r²SCAN+rVV10 run on Ca2Zn2I (P63/mmc) finished: ρ_calc = 4.14 g/cm^3, ΔE vs. competing phases = -16 meV per atom, E_coh = 2.61 eV per atom, electronic density of states at the Fermi level N(EF) = 0.44 per eV per atom
r²SCAN+rVV10 run on Sn2Cd7Li11As8 (P-4m2, No. 115) finished: ρ_calc = 4.98 g/cm^3, ΔE vs. competing phases = 40 meV per atom, E_coh = 2.62 eV per atom, electronic density of states at the Fermi level N(EF) = 0.18 per eV per atom
r2SCAN run on RbCsSeO4 (P-3m1, No. 164) finished: ρ_calc = 4.13 g/cm^3, ΔE vs. competing phases = 20 meV per atom, E_coh = 3.72 eV per atom
r2SCAN run on EuOsB4 (Cmmm) finished: ρ_calc = 10.15 g/cm^3, ΔE vs. competing phases = 56 meV per atom, E_coh = 6.29 eV per atom, electronic density of states at the Fermi level N(EF) = 0.39 per eV per atom